DFT results

amorphous SiO2 surface bearing 4.1 OH groups per nm², reaction O-H* + Mo(PhEt)2 → O-Mo(PhEt)(PhEt·H)* (Mo(PhEt)2 = bis(ethylbenzene)molybdenum) at a full inhibitor layer of trimethoxy(propyl)silane (bound by Si(nPr)(OMe)3 + H* → SiC5H13O2* + CH4O; 2.8 per nm²), 1.45 nm² cell
functional: HSE06-D3(BJ)//r2SCAN+rVV10
remark: not checked against measurements; an unconfirmed saddle; one patch of a glass that a learned potential made; the slab has a lower form
saddle-point energy relative to the isolated reactants: 3.74 eV
reaction barrier from the adsorbed state: 4.46 eV
shift of the transition-state energy by the inhibitor, inhibited less uninhibited surface, each at its best site: 3.83 eV

clean ruthenium (0001) surface, reaction Hf(NMe2)4 → Hf(NMe2)3* + NMe2* (Hf(NMe2)4 = tetrakis(dimethylamido)hafnium) at a full inhibitor layer of acetic acid (bound by AcOH → C2H3O2* + ½ H2; 7.6 per nm²), less one molecule per cell,, 1.57 nm² cell
functional: rev-vdW-DF2//r2SCAN+rVV10
remark: not checked against measurements; a surface atom is drawn up, over an unknown barrier; from a constrained structure, not a true saddle
saddle-point energy relative to the isolated reactants: 4.79 eV
reaction barrier from the adsorbed state: 5.30 eV
shift of the transition-state energy by the inhibitor, inhibited less uninhibited surface, each at its best site: 7.35 eV